{"compound": "initially bare Nb(110), after adsorbing 1.1 I per nm²", "system": "0.92 nm² cell", "method": "r2SCAN+rVV10", "remark": "from a provisional projection", "average I–Nb ICOHP of added I bonded to 4 Nb [eV]": -1.62, "ICOBI-derived mean bond order of I–Nb bonds formed by added I having 4 Nb in the first coordination shell": 0.29}